Computed values

hexagonal Zn2Cu3Ni3B [P-62m, #189]; r2SCAN; resistivity times mean free path along worst axis: 13.0 ×10⁻¹⁶ Ω m²